Simulation summary

Q: What does B3LYP-D4/C-PCM with 12 explicit outer waters give for aqueous-phase [As(C6H4O2)(OH)] (trigonal pyramidal, singlet, ligand bound by 2 phenolic O; ligand, in any protonation state: catecholate)?
A: The mean bond length from As to the ligand's phenolic O is 1.859 Å, the mean As–O(hydroxo) distance is 1.796 angstrom, the number of solute–H···OH₂ hydrogen bonds to the outer waters is 1 and the number of H-bonds accepted from outer-shell waters is 4.